[r2SCAN shifted to the HSE06 gap + spin-orbit coupling] Cs2BaPa2O7 in I4/mmm, tetragonal: long-wavelength refractive index = 1.89, optical permittivity ε_opt = 3.56, refractive index at a wavelength of 589 nm = 1.92, long-wavelength refractive-index anisotropy = 0.047, double refraction for 589 nm light = 0.048, Abbe value = 40
[r2SCAN+rVV10 shifted to the HSE06 gap] K2ZnBr3Cl in P2_1/m, monoclinic: long-wavelength refractive index = 1.70, optical permittivity ε_opt = 2.90, refractive index at a wavelength of 589 nm = 1.73, long-wavelength refractive-index anisotropy = 0.012, double refraction for 589 nm light = 0.013, Abbe value = 37
[r2SCAN shifted to the HSE06 gap] Ac3O4Br in Cmcm, orthorhombic: long-wavelength refractive index = 1.89, optical permittivity ε_opt = 3.59, refractive index at a wavelength of 589 nm = 1.93, long-wavelength refractive-index anisotropy = 0.002, double refraction for 589 nm light = 0.001, Abbe value = 39
[r2SCAN+U shifted to the HSE06 gap] Fr3CoF6 in P-1: long-wavelength refractive index = 1.58, optical permittivity ε_opt = 2.50, refractive index at a wavelength of 589 nm = 1.60, long-wavelength refractive-index anisotropy = 0.017, double refraction for 589 nm light = 0.019, Abbe value = 50